DFT results

intermetallic FeIr₂Rh (space group I-4m2, tetragonal) by DFT (PBEsol) → ΔHf -0.05 eV per atom
Sn₇GeSi₆C₂ (space group Pm, monoclinic) by r2SCAN meta-GGA → ΔHf 0.38 eV per atom
HfNb3Mo2N6 (space group P3m1) by HSE06 hybrid DFT → ΔHf -0.90 eV per atom
MoNi2 (space group P6/mmm) by PET-OMat-S (machine-learned potential) → ΔHf -0.06 eV per atom
rubidium manganese mercury chloride (Rb₂MnHgCl₆) (space group R-3, rhombohedral) by HSE06 hybrid DFT (remark: not the ground state) → ΔHf -1.54 eV per atom
Heusler ScCu2Ga (space group Fm-3m) by DFT (PBEsol) → ΔHf -0.41 eV per atom
YNi₂B₂C (yttrium nickel borocarbide) (space group I4/mmm, tetragonal) by MACE-MPA-0 (machine-learned potential) → ΔHf -0.54 eV per atom
strontium bismuth oxide (SrBi₂O₄) (space group C2/m, monoclinic) by r2SCAN+D3(BJ) → ΔHf -1.92 eV per atom
molybdenum phosphide (Mo₂P₃) (space group C2/m, monoclinic) by HSE06 hybrid DFT → ΔHf -0.56 eV per atom
Mo₂WS₅Te (space group Cm, monoclinic) by HSE06+D3(BJ) (remark: doubtful: it includes the strain energy of another functional's geometry) → ΔHf -0.89 eV per atom
Cd₄OSe₃ (space group Pmn2₁, orthorhombic) by HSE06 hybrid DFT → ΔHf -0.80 eV per atom
intermetallic Zr₂PdAl (space group P4/mmm, tetragonal) by r2SCAN meta-GGA → ΔHf -0.56 eV per atom